Computed values

[BEEF-vdW] Br1 Cl2 Cs2 I1 Pb1 (Fmm2): ΔH_mix relative to Cs2PbCl2Br2 (I4/mmm) and Cs2PbCl2I2 (I4/mmm) = 2.046 meV/atom